Calculated properties

Within PBEsol+D3(BJ), Hg2S3TeZn2 (P4mm) is found to have a DOS within ~0.2 eV of E_F of 0.151 states/eV per atom.
Within DFT-r2SCAN, CdSiO3 (P21/c) (-1% uniaxial strain along [010]) (remark: doubtful) is found to have a hole effective mass (harmonic mean over directions) of 4.396 mₑ.
Within DFT-HSE06, AlFeGa (I4mm) (at 4 GPa) is found to have a computed lowest direct band-gap energy E_dir of 1.527 eV.
Within DFT-r2SCAN, Ag5La4Zn (Amm2) is found to have a bulk elastic modulus of 51 GPa.
Within rev-vdW-DF2, HfS2Se4Zr2 (P3m1) (remark: doubtful: two programs disagree under rev-vdW-DF2) is found to have a computed band gap of 0.18 eV.
Within MS2, Nb6Re (R-3) is found to have a DOS within ~0.2 eV of E_F of 0.953 states/eV per atom.
Within DFT (LDA), Ca2YSe3 (P-3m1) (remark: doubtful: it includes the strain energy of another functional's geometry) is found to have a formation energy from the elements of -2.02 eV atom⁻¹.
CoV2 (P-3m1) was studied in DFT-PBEsol, where its magnetization M equals 0.31 Bohr magnetons per atom.
Within SevenNet-0 (machine-learned potential), CsF6Rb2Y (Fm-3m) is found to have a volume of 25.0 Å^3/atom.
Within PET-MAD-S 1.6 (machine-learned potential), As4Ga3In5Sb4 (R3m) (remark: without LO-TO splitting) is found to have a highest Γ-point phonon frequency of 253 cm⁻¹.
AsCuEu (I41md) was studied in DFT-PBEsol, where its formation energy from the elements equals -0.87 eV atom⁻¹.
CH4N2O (P21212) (at 2 GPa) was studied in rVV10, where its lowest Γ-point phonon frequency excluding acoustic modes (imaginary reported as negative) equals 96.77 cm⁻¹.